trigonal Ta2Nb2CN3 (P3m1), (0001) in-plane biaxial strain of +1.5%
functional: GGA-PBE
computed band gap: 0.00 eV